First-principles data

When Cd₇Ge [P4/mmm, no. 123] is calculated with MACE-MPA-0 (machine-learned potential), the volume per atom is 22.4 Å³/atom.